According to r2SCAN+rVV10, Ba2SiSe2S2 in No. 11 has a total magnetic moment per atom of 0.0 Bohr magnetons per atom.

According to r2SCAN, Zr6GeSi in No. 81 has a shear modulus of elasticity of 58 GPa and a Young modulus of 149 GPa.

At the r2SCAN+rVV10 level, SnSiF6 in No. 15 shows a volume of 12 Å^3/atom.

According to r2SCAN+U+rVV10, Ni2SiO4 (100) in No. 227 has an ionization potential (semilocal DFT) of 7.42 eV and a semilocal EA of 3.73 eV.

At the r2SCAN level, Al22Co7O40 in No. 5 (remark: the magnetic order is undecided) shows a highest magnetic moment on any atom of 2.43 Bohr magnetons, a saturation magnetic polarisation J_s of 0.05 T and an energy by which FM order is favored over the best competing order of -11 meV per magnetic atom.

At the r2SCAN+rVV10 level, Nb3O7F in No. 65 shows a formation energy from the elements of -3.0 eV per atom.

According to r2SCAN, Cu2PbO2 (11-2) in No. 15 has an ionization potential (IP) of 4.4 eV.

According to r2SCAN+rVV10, Sr4MgTe5 in R-3m has a density of 4.85 g/cm^3, an E_hull (compound itself excluded from the hull) of 35 meV/atom and a cohesive energy of 4.01 eV per atom.

At the PBEsol level, Zr4HgN3 (10-12) in No. 194 shows a vacuum work function of 3.1 eV.

At the r2SCAN level, Hf10B5Se6 in P-3m1 shows a volume of 18 Å^3/atom.

According to r2SCAN+rVV10, SnInZnN3 in No. 21 has a formation energy from the elements of -0.1 eV per atom.

According to r2SCAN+U, CdIr5NiMgB2 in No. 65 has a volume of 13 Å^3/atom.

According to r2SCAN, SnY2Sb (10-11) in No. 166 has a vacuum work function of 3.1 eV.

According to r2SCAN+rVV10, BeCu2SiO4 (110) in No. 121 (remark: may be polar) has a γ_surf of 1.6 J/m².

According to r2SCAN+rVV10, MgInAsTe in P3m1 has a total magnetic moment per atom of 0.0 Bohr magnetons per atom.

According to HSE06, Li2CuSiS4 in Pmn21 has a calculated E_g^dir of 1.27 eV.

According to r2SCAN+U, KBa8Cu3(AsO4)7(SO4) in P1 (remark: the magnetic order is undecided) has a highest magnetic moment on any atom of 0.71 Bohr magnetons, a saturation magnetic polarisation J_s of 0.01 T and an energy by which FM order is favored over the best competing order of -5.8 meV per magnetic atom.

At the r2SCAN level, Rh8Mg2CsGe2As3 in No. 123 shows a density of 8.17 g/cm^3, an E_hull (compound itself excluded from the hull) of 76 meV/atom, a cohesive energy of 4.57 eV per atom and a DOS at the Fermi level of 0.36 per eV per atom.

At the r2SCAN level, RbNbTeO6 in Imma shows a total magnetic moment per atom of 0.0 Bohr magnetons per atom.

According to r2SCAN, Ti4GaGe in P-6 has a total magnetic moment per atom of 0.0 Bohr magnetons per atom.

According to HSE06, CaBa2B2N4 in No. 166 has a calculated electronic band gap E_g with SOC included of 3.26 eV.

At the the study of a defect (r2SCAN+rVV10, against HSE06's band edges, with one trapped carrier's self-interaction removed) level, a N-for-Se substitution in Al2InZnAsSe4 in No. 1 shows a defect formation energy (DFE) with E_F at the center of the band gap, under defect-favoring growth conditions of 2.17 eV.

According to r2SCAN+rVV10, Ga2Zn3MgSb2N8 in No. 1 has a density of 5.97 g/cm^3, an E_hull (compound itself excluded from the hull) of 11 meV/atom and a cohesive energy of 3.87 eV per atom.

At the r2SCAN level, calcio-olivine (Ca2SiO4) shows a formation energy from the elements of -3.3 eV per atom. When it is measured, the formation enthalpy is -2328.4 kJ/mol, or -3.4475 eV/atom (olivine, 298 K).